Simulation summary

DD-PBE0 on HSE06 geometries predicts that Re on the Si site (Re_Si) in alpha-quartz SiO₂ (P3₂21) (charge +1, spin 1, about C2 symmetry, nucleus: O with 1 Si at 1.66 Å and 1 Re at 1.83 Å, 1.83 Å from the atom with the most spin, mean of 2 alike) has an isotropic ¹⁷O hyperfine coupling a of -7.96 MHz, an axial ¹⁷O hyperfine coupling b (A∥ = a + 2b) of 7.45 MHz, a quadrupole coupling eQVzz/h of ¹⁷O of -5.67 MHz and a net spin on the atom (in its Voronoi cell) of 0.154 electrons.
hybrid DFT (HSE06) predicts that Cl on O's site next to Nb on Zr's site in monoclinic ZrO2 (P21/c) (charge -1, spin 1/2, on the O site with 3 Zr at a mean 2.09 Å, about C1 symmetry, nucleus: O with 3 Zr at 2.05 to 2.16 Å, 3.42 Å from the atom with the most spin) has an isotropic ¹⁷O hyperfine coupling a of -4.33 MHz, an axial ¹⁷O hyperfine coupling b (A∥ = a + 2b) of -1.76 MHz, a quadrupole coupling eQVzz/h of ¹⁷O of -0.61 MHz, a field-gradient asymmetry η of 0.70, a net spin on the atom (in its Voronoi cell) of 0.018 electrons and a net s spin on the atom (in its PAW sphere) of 0.001 electrons.
PBEsol on HSE06 geometries predicts that Ga on Al's site next to Mg on Al's site in alpha-Al2O3 (R-3c) (charge +1, spin 1, about C1 symmetry, nucleus: O with 3 Al at 1.86 to 2.04 Å, 6.17 Å from the atom with the most spin) has an isotropic ¹⁷O hyperfine coupling a of -10.8 MHz, an axial ¹⁷O hyperfine coupling b (A∥ = a + 2b) of -34.7 MHz, a quadrupole coupling eQVzz/h of ¹⁷O of -6.88 MHz and a net spin on the atom (in its Voronoi cell) of 0.445 electrons.
hybrid DFT (HSE06) gives In on Hf's site next to Zr on Hf's site in monoclinic HfO2 (P21/c) (charge +1, spin 1, about C1 symmetry, nucleus: O with 2 Hf at 2.07 to 2.11 Å and 1 O at 2.32 Å, 2.98 Å from the atom with the most spin) an isotropic ¹⁷O hyperfine coupling a of -24.4 MHz, an axial ¹⁷O hyperfine coupling b (A∥ = a + 2b) of -47.9 MHz, a quadrupole coupling eQVzz/h of ¹⁷O of -11.4 MHz, a field-gradient asymmetry η of 0.30, a net spin on the atom (in its Voronoi cell) of 0.615 electrons and a net s spin on the atom (in its PAW sphere) of 0.010 electrons.
DD-PBE0 on HSE06 geometries predicts that F on O's site next to Y on Hf's site in HfSiO4 (I41/amd) (charge +1, spin 1/2, about Cs symmetry, nucleus: O with 1 Si at 1.60 Å and 2 Hf at 2.14 to 2.30 Å, 2.66 Å from the atom with the most spin, mean of 2 alike) has an isotropic ¹⁷O hyperfine coupling a of -3.31 MHz, an axial ¹⁷O hyperfine coupling b (A∥ = a + 2b) of -9.89 MHz and a net spin on the atom (in its Voronoi cell) of 0.054 electrons.
r2SCAN on HSE06 geometries predicts that the Sn-Fe pair (Sn_Ga–Fe_Ga) in β-Ga₂O₃ (charge +1, spin 5/2, on the Ga site with 6 O at a mean 2.00 Å and the Ga site with 6 O at a mean 2.00 Å, about C1 symmetry, nucleus: O with 2 Ga at 1.89 to 2.13 Å, 1 Sn at 2.09 Å and 1 Fe at 2.10 Å, 2.1 Å from the atom with the most spin) (remark: in a test radical the isotropic part was over 25% off the all-electron value) has an isotropic ¹⁷O hyperfine coupling a of -10.4 MHz and an axial ¹⁷O hyperfine coupling b (A∥ = a + 2b) of -2.78 MHz.
DD-PBE0 on HSE06 geometries gives Rh on the Ga site (Rh_Ga) in InGaZnO₄ (P2/m) (Ga and Zn ordered in rows, charge 0, spin 1, about Cs symmetry, nucleus: O with 1 Rh at 2.01 Å and 3 In at 2.21 to 2.24 Å, 2.01 Å from the atom with the most spin) an isotropic ¹⁷O hyperfine coupling a of -0.90 MHz, an axial ¹⁷O hyperfine coupling b (A∥ = a + 2b) of 1.72 MHz, a quadrupole coupling eQVzz/h of ¹⁷O of -3.43 MHz and a net spin on the atom (in its Voronoi cell) of 0.007 electrons.
PBEsol on HSE06 geometries predicts that Os on Ge's site in rutile GeO2 (P42/mnm) (charge 0, spin 1, about D2h symmetry, nucleus: O with 2 Ge at 1.88 Å and 1 Os at 1.95 Å, 1.95 Å from the atom with the most spin, mean of 2 alike) has an isotropic ¹⁷O hyperfine coupling a of 1.91 MHz, an axial ¹⁷O hyperfine coupling b (A∥ = a + 2b) of -5.49 MHz, a quadrupole coupling eQVzz/h of ¹⁷O of 6.89 MHz and a net spin on the atom (in its Voronoi cell) of 0.109 electrons.
DD-PBE0 on HSE06 geometries gives the vacancy-Al pair (V_O–Al_Zr) in HfZrO₄ (Pc) (polar orthorhombic phase, Hf and Zr in alternate (001) planes, charge 0, spin 1/2, on the O site with 2 Hf and 2 Zr at a mean 2.19 Å, about C1 symmetry, nucleus: O with 2 Hf at 2.06 to 2.07 Å and 1 Zr at 2.17 Å, 5.12 Å from the atom with the most spin) an isotropic ¹⁷O hyperfine coupling a of -8.02 MHz, an axial ¹⁷O hyperfine coupling b (A∥ = a + 2b) of -1.82 MHz, a quadrupole coupling eQVzz/h of ¹⁷O of 1.92 MHz and a net spin on the atom (in its Voronoi cell) of 0.012 electrons.
r2SCAN on HSE06 geometries predicts that the H-Ga pair (Hᵢ–Ga_Ti) in rutile TiO₂ (charge -1, spin 1/2, about C1 symmetry, nucleus: O with 3 Ti at 1.89 to 2.04 Å, 2.04 Å from the atom with the most spin) (remark: in a test radical the isotropic part was over 25% off the all-electron value) has an isotropic ¹⁷O hyperfine coupling a of 3.21 MHz and an axial ¹⁷O hyperfine coupling b (A∥ = a + 2b) of -1.72 MHz.
hybrid DFT (HSE06) predicts that Rh on Mg's site in MgO (Fm-3m) (charge +2, spin 1/2, about D4h symmetry, nucleus: O with 6 Mg at 2.09 to 2.13 Å, 3.62 Å from the atom with the most spin, mean of 8 alike) has an isotropic ¹⁷O hyperfine coupling a of -0.55 MHz, an axial ¹⁷O hyperfine coupling b (A∥ = a + 2b) of -0.58 MHz, a quadrupole coupling eQVzz/h of ¹⁷O of -0.11 MHz, a net spin on the atom (in its Voronoi cell) of 0.002 electrons and a net p spin on the atom (in its PAW sphere) of 0.002 electrons.
DD-PBE0 on HSE06 geometries predicts that the Zr-Ge pair (Zr_Y–Ge_Y) in cubic Y₂O₃ (charge +1, spin 1/2, on the Y site with 6 O at a mean 2.28 Å and the Y site with 6 O at a mean 2.28 Å, about C1 symmetry, nucleus: O with 3 Y at 2.23 to 2.26 Å and 1 Ge at 2.46 Å, 2.46 Å from the atom with the most spin) (remark: this charge is never the stable one) has an isotropic ¹⁷O hyperfine coupling a of -51.6 MHz, an axial ¹⁷O hyperfine coupling b (A∥ = a + 2b) of -14.3 MHz, a quadrupole coupling eQVzz/h of ¹⁷O of -1.46 MHz and a net spin on the atom (in its Voronoi cell) of 0.096 electrons.